DFT results

1. MoO₂Cl₂ on Ru(0001) precovered with 0.25 ML O in hcp sites, (2×2) cell, coverage 0.99 per nm², intact: rev-vdW-DF2 (remark: not checked against measurements; at best metastable, as a reacted form is lower in r2SCAN+rVV10) adsorption energy (negative if bound) -2.01 eV
2. SiO₂(101) surface (α-cristobalite) bearing 4.9 OH/nm² as single silanols, reaction O-HfBr3* + H2S → O-HfBr2(SH)* + HBr (co-reactant's ligand exchange; following O-H* + HfBr4 → O-HfBr3* + HBr; the grafted Hf is bonded to one O and one OH of the surface), 1.63 nm² cell: transition-state theory on ωB97M-V//r²SCAN+rVV10 (remark: r2SCAN+rVV10 missed its lab check on barriers; the products lie above the transition state) log10 of the rate constant of crossing the barrier in s⁻¹ (from the adsorbed state, 300 °C) 1.8, log10 of the rate constant of crossing the barrier in s⁻¹ (from the adsorbed state, 400 °C) 3.3
3. clean platinum (111) surface, reaction [C2H3O2]* + MoCl5 → Cl* + [C2H3O2]MoCl4* at a full inhibitor layer of acetic acid (bound by AcOH → C2H3O2* + ½ H2; 7.2 per nm²), 1.67 nm² cell: r²SCAN+rVV10 (remark: not checked against measurements; an unconfirmed saddle; the adsorbed precursor is ionized, so this holds only at about one per cell) activation barrier (from the adsorbed state) 2.95 eV
4. potarite (PdHg) [P4/mmm], r2SCAN structure: HSE06 ballistic conductance per area (across the (001) plane) 0.750 ×10¹⁵ S/m², ballistic conductance per area (across the (100) plane) 0.588 ×10¹⁵ S/m², ballistic conductance per area (across the (110) plane) 0.490 ×10¹⁵ S/m², ballistic conductance per area (across the (101) plane) 0.593 ×10¹⁵ S/m², ballistic conductance per area (across the (111) plane) 0.576 ×10¹⁵ S/m²
5. sapphire (Al₂O₃), H–Mg complex (Hᵢ–Mg_Al), charge +1, spin 1/2, about C1 symmetry, nucleus: Al with 6 O at 1.84 to 2.05 Å, 1.99 Å from the atom with the most spin: PBEsol on HSE06 geometries (remark: this charge is never the stable one; the sign means little, as η is near 1) quadrupole coupling eQVzz/h of ²⁷Al -4.83 MHz
6. gas-phase dissociative electron attachment e⁻ + InMe(SMe) → In(SMe)⁻ + CH3: B2GP-PLYP-D3(BJ)//ωB97X-D3(BJ) (remark: not checked against measurements) thermochemical threshold energy at 0 K 0.34 eV
7. adsorbed H atom on Al₃Ta(110) with Al termination, the most weakly bound atom of an adsorbed layer of 10.0 H atoms/nm² (7 per cell), with the others left on the surface, most stable site: rev-vdW-DF2 height of H above the clean surface's top atoms 1.25 Å, distance from H to the nearest Al 1.80 Å, distance from H to the nearest other H of the layer 2.79 Å, Bader charge of H -0.81 e
8. In–As bond cleavage in In(OH)₂(H₂O)-AsH₂ (a cluster model of InAs) by HF in aqueous solution, 3 further explicit waters, etchant at 1 mol/L, a path on which the metal first binds the new group: ωB97M-V/SMD//B3LYP-D4 (remark: this method missed its lab check; no saddle was found, so a constrained structure stands in for it; includes the metal's uptake of water; the metal may hold too few waters) Gibbs energy of the first transition state relative to the separated reactants (In-F forms, 25 °C) 16.7 kJ/mol
9. aqueous cleavage of the Si-O bond of Si(OPO(OH)2)(OSiH3)2-OSiH3 (a cluster model of SiO2) by H3PO4, 3 further explicit waters, etchant at 1 mol/L, associative path: LC-ωPBE-D3(BJ)/SMD//B3LYP-D4 (remark: this method missed its lab check; in ωB97M-V/SMD it lies below a neighboring minimum, so is no barrier from that side) Gibbs energy of the first transition state relative to the separated reactants (Si-O forms and H transfer, 25 °C) 9.5 kJ/mol, Gibbs energy of the second transition state relative to the separated reactants (H transfer, 25 °C) 24.1 kJ/mol
10. amorphous HfO2 with 6.7 OH per nm², inhibitor layer of methanesulfonic acid (bound by MeSO3H + OH* → CH3SO3* + H2O), 1.19 nm² cell: HSE06-D3(BJ)//r²SCAN+rVV10 (remark: r2SCAN+rVV10 missed its lab check on layers' densities and losses; one patch of a glass that a learned potential made) saturation coverage (until sites run out or further molecules gain over 1.2 eV less than the first) 4.2 molecules per nm²
11. RuAl [Pm-3m], step along [011] on the Al-ended (100) surface, unreconstructed, one layer high, from the vicinal (3 -1 1) surface with terraces 6.3 Å wide, lowest-energy edge termination in PBEsol at midway chemical potentials, whose least coordinated atom is Al with 6 neighbours, stoichiometric: RPBE on rescaled PBEsol geometries (remark: such dipoles came out smaller than the few measured ones) step dipole moment per period (positive if it lowers the work function) -0.697 D
12. iodine loss from adsorbed SiCl₂I₂ (SiCl₂I₂* → SiCl₂I* + I*) on the Mo/Si-terminated (110) slab of tetragonal MoSi₂: rev-vdW-DF2 (remark: this method missed its lab check; the barrier may be too low, as DFT didn't follow the whole path) activation barrier from the adsorbed reactant 0.29 eV, energy of the transition state relative to the gas-phase reactant -2.49 eV
13. rhombohedral ZnInGaO₄ [R3m], Hf replacing In (HfIn), ordered model, charge +1, no free-carrier scattering, 1e20 defects/cm³: HSE06 (partly with r²SCAN force constants) + T-matrix and Boltzmann transport (remark: the same calculation in r2SCAN missed its lab check on dopants that give free carriers; the defect's scattering is probably a little low; the real, disordered material conducts heat much less well) mean phonon-defect scattering rate (0.5 THz) 0.0077 ns⁻¹, mean phonon-defect scattering rate (1 THz) 0.15 ns⁻¹, mean phonon-defect scattering rate (1.5 THz) 28 ns⁻¹, mean phonon-defect scattering rate (2 THz) 2.4 ns⁻¹, mean phonon-defect scattering rate (3 THz) 49 ns⁻¹, mean phonon-defect scattering rate (4 THz) 52 ns⁻¹
14. 1T-HfS₂, Ta at an interstitial site (Taᵢ): G0W0@r²SCAN + r²SCAN+rVV10 relaxation energies (remark: a lower state may be missing; not converged with the cell's size; spin-orbit coupling matters here, and is left out; less sure for a partly filled d or f shell; a charge may not be stable; a doubtful quasiparticle; not checked against measurements) transition level above valence band (+4/+3) 0.72 eV
15. Ti vacancy in a stack of monoclinic ZrO2(010) between TiN(001) electrodes, in the electrode's outer plane at interface 1, at a site bonded to 5 N + 1 O, 9.2×10¹³ per cm²: LAK (remark: one site in one model; includes a wider rearrangement of the stack; not checked against measurements) formation energy at the electrode's Fermi level (against hcp Ti) 3.15 eV
16. amorphous InZnO_x (In/Zn = 1/1), 11 O atoms (those within 4 Å of the defect) at interstitial H (charge -1; as H on metal; nearest metals In at 2.0 Å, In at 2.0 Å, Zn at 2.8 Å, In at 2.9 Å and In at 3.8 Å): r²SCAN (remark: not checked against measurements; a learned potential made the glass; usually not the lowest form at this charge; without the cell's charged background, about 0.2 eV higher per unit of positive charge) mean initial-state O 1s binding-energy shift (relative to the same atoms without the defect) -0.14 eV